the reaction CH2NH* → CH2* + NH* on Al-terminated RuAl(100) by rev-vdW-DF2 → C-N distance in the transition state (breaking bond) 2.56 Å, magnitude of the transition state's imaginary frequency (rigid slab) 251 cm-1, net Bader charge on the adsorbate in the transition state -2.11 e, zero-point correction to the forward barrier -0.14 eV
amorphous HfO$_{2}$/monolayer WSe$_{2}$ stack, O atom (bonded to 2 Hf at 1.98 to 2.00 Å with an angle of 103°; 0.0 Å from the defect's centre; 1.6 Å into the amorphous HfO2 from the interface) at an O dangling bond (backed by two Hf) (charge -1; 1.6 Å into the amorphous HfO2 from the interface) in a stack by HSE06 on HSE06+D3(BJ) geometries (remark: one small model of the interface) → intrinsic-atomic-orbital (IAO) charge of O (ground state) -0.76 e
bare Co(0001) surface, ordered monolayer of the amine C8H19N (R-NH2 → RNH2*, R = octyl), 4.76 molecules per nm², 1 per cell by optB88-vdW on rev-vdW-DF2 geometries (remark: not checked against measurements; noisy by about 0.05 eV) → work function of the uncoated surface 5.23 eV
Ga1 Sb1 (F-43m), substitutional Ge on the Ga sublattice at an anti-phase boundary on (110), charge +1, relative to its site in the bulk by HSE06 on r2SCAN geometries (VASP) (remark: not checked against measurements) → site energy (1.0 Å from the fault's middle, beside 1 Ga and 3 Sb) -0.271 eV, site energy (3.3 Å from the fault's middle, beside 4 Sb) 0.013 eV
gaseous HfCl2(NSi2H6), name: dichloro(disilylamido)hafnium by ωB97M-V//ωB97X-D3(BJ) (remark: not checked against measurements) → adiabatic electron affinity 1.36 eV
gaseous Ru(OAc), name: (acetato)ruthenium by ωB97X-D3(BJ) → Hirshfeld charge on the Ru atom 0.41 e, Hirshfeld charge on the acetato ligand -0.41 e, Hirshfeld spin population on the Ru atom 2.85, Hirshfeld spin population on the acetato ligand 0.15
an isolated pair of neutral Ni atoms, lowest electronic state found, relative to the separate atoms by scalar-relativistic PBE0 (remark: not checked against measurements) → interaction energy (0.6 Å apart) 624.3 eV, interaction energy (0.7 Å apart) 353.8 eV, interaction energy (0.8 Å apart) 212.1 eV, interaction energy (0.9 Å apart) 126.6 eV, interaction energy (1 Å apart) 75.43 eV, interaction energy (1.1 Å apart) 44.81 eV
InGaZnO$_{4}$ (amorphous, quench rate = 270 K/ps), O atom (neighbours Zn at 1.90 Å (which has 3 O), Zn at 2.03 Å (4 O), In at 2.15 Å (3 O), Zn at 2.19 Å (5 O); 2.53 Å from the defect) at an O vacancy (charge +1; the missing O was bonded to 1 In and 3 Zn; nearest metals In at 1.6 Å, Zn at 1.9 Å, Zn at 2.3 Å, Zn at 2.4 Å and Ga at 3.6 Å) by LAK on r2SCAN geometries (remark: a learned potential made the glass; this form is never the stable one in HSE06) → net s spin on the atom (in its PAW sphere) 0.005 electrons, net p spin on the atom (in its PAW sphere) 0.082 electrons